Relaxed structures from a DFT study of an O vacancy near the interface of monoclinic ZrO2(001) on amorphous SiO2

They can include metastable forms and reference structures, such as a clean host or a free molecule. Learned potentials proposed many of the starting structures, and made any amorphous part.

A periodic cell (O355Si78Zr100, charge +1, net moment 1 μB), relaxed in HSE06:
533
Lattice="11.6852 11.6515 0 -11.4247 11.6515 0 0 0 26.6745" pbc="T T T"
O 0.553 4.148 0.145
O 2.921 8.742 0.143
O -3.508 8.894 0.122
O 7.99 8.89 0.099
O -8.025 11.441 0.127
O 3.49 11.444 0.103
O -0.813 13.505 0.148
O 0.683 15.785 0.092
O 3.034 20.374 0.129
O -0.912 1.865 0.151
O 1.317 18.479 0.239
O 1.282 6.834 0.267
O 6.363 15.833 0.355
O -5.161 15.905 0.377
O 0.608 9.394 0.528
O 2.944 13.97 0.539
O -1.681 17.03 0.543
O 0.737 21.052 0.53
O -1.826 5.351 0.569
Zr 5.762 11.51 0.638
O -8.601 13.972 0.56
Zr -5.777 11.488 0.683
O -3.892 11.928 0.652
O 7.652 11.907 0.674
O -6.079 7.091 0.817
Zr -1.46 9.083 1.008
Zr 3.685 18.485 1.016
Zr -1.317 20.743 0.988
Zr 3.31 6.818 1.17
Zr 0.829 2.251 1.299
Zr -3.727 4.514 1.288
Zr 0.942 13.919 1.272
Zr -3.546 16.174 1.295
Zr -2.213 12.445 1.438
Zr 9.344 12.448 1.439
Zr -6.601 14.879 1.442
Zr 4.907 14.87 1.424
Zr -9.1 10.19 1.592
Zr 2.433 10.219 1.583
Zr 0.281 17.302 1.615
Zr 0.09 5.62 1.653
Zr -4.679 8.054 1.695
Zr 6.902 8.091 1.729
O 5.857 9.754 1.843
O -10.192 11.978 1.833
O 1.35 11.989 1.817
O 8.524 14.356 1.845
O 3.812 16.587 1.808
O 3.751 4.968 1.858
O -5.623 9.819 1.917
O -3.026 14.354 1.855
O -0.694 19.085 2.048
O -0.798 7.421 2.065
O -1.345 10.787 2.437
O 10.197 10.776 2.438
O -5.907 13.129 2.404
O 5.631 13.12 2.383
O -3.75 6.221 2.496
O -3.644 17.88 2.484
O 0.913 3.823 2.614
O -8.235 8.453 2.612
O 3.271 8.45 2.621
O 1.045 15.483 2.583
O -2.846 8.731 2.75
O 8.662 8.723 2.721
O -0.626 1.749 2.791
O 1.775 6.32 2.801
O 3.903 11.04 2.827
O -7.647 11.05 2.833
O -0.495 13.417 2.784
O 1.872 17.981 2.834
O -5.044 15.677 2.881
O 6.501 15.691 2.873
O -1.022 16.819 3.246
O -1.142 5.166 3.273
O 1.255 9.838 3.304
O -3.218 12.213 3.317
O 8.334 12.217 3.314
O -7.868 14.523 3.258
O 3.69 14.529 3.261
O 1.395 21.474 3.297
O 5.833 7.597 3.394
O -5.61 7.652 3.527
Zr -11.188 11.654 3.712
Zr 0.352 11.67 3.709
Zr -4.201 13.956 3.749
Zr 7.343 13.966 3.738
Zr 2.789 16.313 3.745
Zr 2.662 4.634 3.776
Zr -1.988 7.043 3.765
Zr -6.659 9.434 3.795
Zr 4.864 9.432 3.782
Zr -1.832 18.68 3.753
Zr -2.808 10.397 4.131
Zr 8.746 10.4 4.127
Zr -7.411 12.719 4.066
Zr 4.137 12.727 4.056
Zr -0.604 3.374 4.218
Zr -5.181 5.746 4.208
Zr 1.768 8.029 4.189
Zr -0.471 15.046 4.196
Zr -5.057 17.374 4.2
Zr 1.932 19.663 4.167
O -4.825 10.11 4.506
O 6.714 10.071 4.468
O -9.461 12.441 4.462
O 2.092 12.442 4.452
O 4.505 17.077 4.521
O -2.616 3.055 4.552
O 4.373 5.389 4.551
O -0.228 7.601 4.62
O -2.481 14.71 4.555
O -0.091 19.254 4.607
O -0.931 10.659 5.082
O 10.622 10.658 5.077
O -5.523 12.994 5.074
O 6.03 12.984 5.057
O 1.441 15.328 5.141
O -3.159 17.643 5.136
O 1.313 3.671 5.161
O -3.278 5.988 5.155
O -7.884 8.331 5.198
O 3.658 8.336 5.19
O -0.292 1.48 5.391
O 2.102 6.123 5.443
O -2.504 8.448 5.418
O -7.11 10.81 5.396
O 4.441 10.804 5.386
O -0.163 13.135 5.385
O -4.744 15.466 5.439
O 6.81 15.453 5.433
O 2.238 17.775 5.449
O -2.371 20.1 5.397
O 8.343 11.402 5.94
O -7.801 13.739 5.937
O 3.754 13.725 5.933
O 1.507 20.711 5.946
O -0.976 4.427 6.001
O 5.997 6.702 6.039
O 1.369 9.059 5.955
O -3.203 11.413 5.957
O -0.844 16.096 5.985
O -5.548 6.655 6.089
Zr 6.339 11.042 6.335
Zr 1.744 13.4 6.338
Zr 1.616 1.744 6.35
Zr -3.006 4.084 6.404
Zr 3.965 6.404 6.43
Zr -0.616 8.682 6.409
Zr -5.207 11.046 6.351
Zr -2.867 15.737 6.402
Zr 4.098 18.056 6.43
Zr -0.472 20.332 6.394
Zr 10.109 12.069 6.75
Zr 0.778 5.104 6.84
Zr -3.796 7.404 6.837
Zr -8.416 9.733 6.789
Zr 3.137 9.739 6.792
Zr -1.443 12.075 6.751
Zr -6.065 14.428 6.76
Zr 5.488 14.423 6.752
Zr 0.914 16.757 6.827
Zr -3.663 19.061 6.82
O 6.795 9.205 7.143
O -9.377 11.54 7.09
O 2.174 11.541 7.084
O 4.434 4.589 7.205
O -4.763 9.198 7.152
O -2.362 13.915 7.187
O 9.186 13.906 7.181
O 4.548 16.224 7.188
O -0.133 6.912 7.289
O 0.001 18.565 7.282
O -0.601 10.369 7.68
O -5.183 12.72 7.696
O 6.37 12.708 7.683
O -0.469 22.019 7.674
O 1.654 3.389 7.764
O -2.927 5.707 7.812
O -7.528 8.029 7.807
O 4.024 8.03 7.801
O 1.784 15.042 7.752
O -2.798 17.366 7.798
O 0.116 1.286 8.001
O -6.712 10.596 7.982
O 4.84 10.592 7.972
O 0.25 12.94 7.999
O -4.328 15.298 8.043
O 7.224 15.293 8.041
O 2.48 5.955 8.08
O -2.109 8.25 8.087
O 2.614 17.606 8.08
O -1.981 19.902 8.074
O 2.017 9.378 8.541
O 9.005 11.729 8.545
O 2.147 21.027 8.54
O -2.544 11.736 8.555
O -7.124 14.106 8.577
O 4.435 14.103 8.573
O -0.321 4.744 8.666
O -4.842 7.09 8.728
O 6.7 7.084 8.703
O -0.193 16.395 8.655
Zr -10.449 11.205 8.935
Zr 1.104 11.208 8.935
Zr 3.352 4.246 9.033
Zr -5.834 8.881 9
Zr 5.721 8.879 8.991
Zr -3.443 13.544 8.96
Zr 8.112 13.54 8.956
Zr 3.483 15.895 9.026
Zr -1.239 6.568 9.136
Zr -1.107 18.22 9.125
Zr -6.69 12.26 9.328
Zr 4.864 12.258 9.322
Zr 0.158 2.921 9.428
Zr -2.106 9.924 9.398
Zr 9.45 9.918 9.391
Zr 0.286 14.576 9.421
Zr -4.398 5.252 9.482
Zr 2.51 7.623 9.496
Zr -4.268 16.906 9.477
Zr 2.642 19.273 9.494
O -8.696 11.902 9.714
O 2.86 11.901 9.708
O -4.096 9.604 9.783
O 7.459 9.593 9.78
O -1.839 2.439 9.932
O -1.707 14.092 9.935
O -6.278 16.578 9.921
O 5.276 16.578 9.915
O 0.537 7.159 9.97
O 0.668 18.81 9.965
O -0.226 10.228 10.237
O -0.097 21.878 10.232
O -4.798 12.51 10.295
O 6.757 12.509 10.288
O 2.153 14.861 10.348
O 2.024 3.211 10.357
O -2.538 5.418 10.445
O -7.113 7.808 10.431
O 4.443 7.809 10.426
O -2.409 17.068 10.433
O 0.478 0.992 10.61
O -6.359 10.305 10.568
O 5.196 10.305 10.56
O 0.608 12.644 10.608
O -4.02 14.967 10.58
O 7.536 14.965 10.579
O 2.867 5.639 10.679
O 2.998 17.288 10.675
O -1.772 7.963 10.792
O -1.642 19.616 10.784
O 2.122 8.915 11.144
O -7.076 13.287 11.11
O 4.479 13.285 11.103
O 2.252 20.57 11.143
O -2.52 11.045 11.184
O 9.033 11.046 11.175
O -0.223 3.905 11.302
O -0.093 15.561 11.294
Zr -2.271 3.654 11.648
O -4.805 6.183 11.581
Zr -9.089 12.865 11.591
Zr 2.467 12.865 11.585
Zr -2.141 15.308 11.645
O -4.672 17.843 11.578
Zr 4.75 5.967 11.683
Zr -4.435 10.543 11.667
Zr 7.121 10.542 11.661
Zr 4.878 17.618 11.681
Zr 0.11 8.316 11.769
Zr -5.253 13.874 11.835
Zr 6.301 13.873 11.831
Zr 0.242 19.968 11.762
Zr -7.684 9.543 11.94
Zr 3.873 9.543 11.935
Zr -0.724 11.631 11.89
Zr 10.828 11.63 11.886
Zr 1.566 4.63 12.082
Zr 1.696 16.281 12.074
O -3.962 8.836 12.432
O 7.598 8.841 12.435
O -8.51 11.229 12.377
O 3.044 11.228 12.371
Zr -3.086 7.099 12.47
O -6.39 15.528 12.544
O 5.164 15.526 12.541
Zr -2.953 18.755 12.468
O 1.471 6.933 12.613
O 1.602 18.584 12.606
O -0.477 9.914 12.736
O -0.35 21.564 12.731
O 2.569 2.915 12.911
O -4.179 12.343 12.93
O 7.374 12.342 12.925
O -1.736 13.303 12.881
O 9.817 13.301 12.88
O 2.698 14.566 12.902
O -7.544 7.779 13.043
O 4.013 7.78 13.04
O -2.128 4.976 13.149
O -6.061 10.614 13.136
O 5.493 10.614 13.131
O -3.753 14.745 13.089
O 7.799 14.742 13.087
O -1.997 16.634 13.141
O -0.994 7.114 13.248
O -10.744 12.269 13.219
O 0.813 12.27 13.221
O -0.86 18.769 13.241
O 3.305 5.453 13.314
O 3.434 17.102 13.311
Si 2.729 6.944 13.625
O 4.922 13.259 13.645
Si -7.393 14.771 13.597
Si 4.158 14.769 13.592
Si 2.857 18.592 13.623
O 0.467 4.828 13.683
O -6.63 13.26 13.652
Si -3.137 13.372 13.703
Si 8.415 13.37 13.701
O 0.599 16.48 13.675
Si -0.888 5.622 13.991
Si -0.755 17.276 13.983
O 1.589 9.88 14.308
Si -6.376 11.713 14.283
Si 5.178 11.713 14.277
O 1.716 21.527 14.306
O -3.411 7.008 14.448
O -3.27 18.66 14.448
Si -10.739 11.337 14.53
Si 0.818 11.34 14.532
O 2.306 7.463 15.1
O -0.685 11.065 15.121
O 10.866 11.063 15.115
O -7.631 11.166 15.096
O 3.924 11.165 15.092
O -7.463 15.234 15.096
O 4.08 15.224 15.093
O 2.429 19.11 15.098
O -3.226 13.347 15.326
O 8.328 13.347 15.323
O -5.285 11.906 15.443
O 6.268 11.91 15.437
O -1.049 5.41 15.589
Si 1.636 8.86 15.584
O -0.914 17.062 15.58
Si 1.76 20.508 15.582
O -2.474 9.145 15.668
O 9.073 9.15 15.673
O -9.93 11.999 15.786
O 1.629 12.004 15.787
Si -3.235 7.713 15.876
Si -3.096 19.36 15.879
O 0.104 8.724 16.058
Si -1.093 9.833 16.105
O 0.227 20.374 16.056
Si -0.966 21.487 16.103
Si -8.637 11.187 16.341
Si 2.922 11.191 16.34
Si -4.528 13.039 16.295
Si 7.023 13.043 16.29
O -4.682 7.934 16.535
O 6.88 7.906 16.542
O -5.426 14.384 16.526
O 6.127 14.39 16.517
Si -6.815 15.24 16.562
Si 4.735 15.243 16.556
O -9.041 9.645 16.697
O 2.518 9.651 16.699
O 4.768 5.15 16.924
O 4.887 16.808 16.906
Si -1.2 5.863 17.132
O -2.435 6.896 17.052
Si -1.052 17.513 17.124
O -2.282 18.554 17.051
O -7.933 14.583 17.514
O 3.627 14.589 17.521
O 0.16 6.586 17.622
O -1.211 10.407 17.592
O 10.346 10.415 17.589
O -8.012 11.936 17.613
O 3.551 11.942 17.608
O 0.317 18.223 17.611
O -6.909 7.735 17.725
O 4.638 7.737 17.703
O -4.196 12.403 17.741
O 7.35 12.409 17.738
Si -5.413 8.37 17.89
Si 6.135 8.369 17.88
Si 4.213 6.199 18.031
O -5.204 9.961 18.006
O 6.357 9.96 17.971
Si 4.357 17.844 18.038
O 2.629 6.091 18.231
O -1.429 4.691 18.27
O -1.288 16.336 18.254
O 2.776 17.737 18.269
Si -8.354 13.313 18.4
Si 3.207 13.315 18.402
O 1.501 1.666 18.745
O 1.638 13.316 18.747
Si -4.472 11.175 18.79
Si 7.077 11.169 18.773
Si 1.187 6.436 18.852
Si 1.323 18.083 18.861
Si 10.134 10.707 19.148
Si -1.416 10.703 19.152
O -4.856 7.744 19.291
O 6.667 7.763 19.299
O 4.961 5.751 19.388
O -3.019 10.8 19.424
O 8.53 10.799 19.413
O 5.136 17.373 19.369
O -0.629 12.061 19.517
O 10.917 12.066 19.517
Si -0.75 4.405 19.747
O 1.267 7.8 19.695
O -7.43 13.38 19.705
O 4.13 13.376 19.708
Si -0.623 16.051 19.737
O 1.385 19.452 19.697
O 0.63 5.255 19.808
O 0.752 16.908 19.814
Si 0.384 1.472 19.904
O 6.012 11.508 19.939
Si 0.519 13.121 19.905
O -0.732 9.52 20.03
O -5.527 11.537 19.958
O -0.258 14.518 20.047
O -0.608 21.176 20.027
O -0.391 2.87 20.05
Si -5.37 6.481 20.155
Si 6.152 6.502 20.163
O -4.134 5.488 20.396
O -4.038 17.155 20.385
O -9.731 10.202 20.515
O 1.83 10.2 20.517
Si 0.712 9.015 20.573
Si 0.835 20.671 20.574
Si -6.59 12.47 20.73
Si 4.971 12.455 20.723
O -1.612 16.489 20.943
O -1.717 4.846 20.972
O -10.242 12.638 21.252
O 1.317 12.636 21.254
Si -3.178 5.018 21.606
O -6.027 6.875 21.593
O 5.51 6.896 21.609
Si -9.336 11.326 21.627
Si 2.222 11.325 21.63
O 3.824 11.649 21.58
O -7.735 11.652 21.577
O 5.946 13.42 21.562
O -5.642 13.45 21.583
Si -3.065 16.688 21.584
O 0.559 8.579 22.133
O -6.206 15.935 22.132
O 5.401 15.91 22.099
O 0.678 20.242 22.135
O -3.681 15.291 22.194
O 7.91 15.255 22.197
Si -5.184 14.716 22.447
Si 6.402 14.683 22.432
Si 5.1 5.792 22.717
Si 5.23 17.412 22.684
O -3.038 17.88 22.71
O -3.184 6.192 22.751
O -9.789 10.701 23.077
O 1.765 10.696 23.079
O 3.74 17.534 23.24
O 3.652 5.971 23.362
Si 0.794 9.431 23.485
Si 0.917 21.094 23.487
O -5.471 5.91 23.96
O 6.217 14.142 23.959
O -5.337 14.175 23.976
O -5.293 17.562 23.956
Si -3.896 18.334 24.02
Si -4.057 6.652 24.052
O -0.623 9.921 24.067
O -0.497 21.607 24.057
O -4.301 8.225 24.313
O 7.259 8.256 24.273
O -1.185 12.361 24.442
O -0.054 3.016 24.538
O 10.394 12.4 24.451
O -0.091 14.671 24.522
O 1.888 16.327 24.459
O 1.816 4.862 24.631
O -3.138 10.476 24.571
O 8.418 10.512 24.568
O 1.391 8.497 24.672
O -7.841 13.138 24.705
O 3.689 13.124 24.671
Si 3.391 16.849 24.67
O 1.499 20.159 24.674
Si 3.355 5.285 24.805
O -0.563 17.212 24.848
O -0.719 5.507 24.872
Si -1.62 10.862 24.894
Si 9.938 10.898 24.89
Si -6.56 14.129 25.008
Si 4.977 14.107 24.971
O 4.335 15.577 25.041
O -7.205 15.596 25.103
Si 0.414 4.416 25.206
Si 0.496 16.043 25.154
Si -0.293 1.64 25.313
Si 7.397 9.496 25.324
Si -0.221 13.289 25.302
O -3.134 17.764 25.331
O -3.289 6.079 25.365
Si -4.149 9.472 25.355
O 6.066 10.302 25.737
O -5.478 10.266 25.786
O -10.241 12.704 25.78
O 1.284 12.752 25.75
Si -1.611 17.93 25.841
O 3.589 17.881 25.843
Si -1.758 6.244 25.861
O 3.7 6.267 26.006
O -1.278 7.741 26.119
Si -8.61 12.769 26.086
Si 2.917 12.775 26.057
O -1.178 19.445 26.088
Si 1.43 8.329 26.27
Si 1.537 19.958 26.273
O 5.408 13.498 26.431
O -1.487 10.844 26.515
O 10.06 10.87 26.513
O -6.117 13.532 26.467
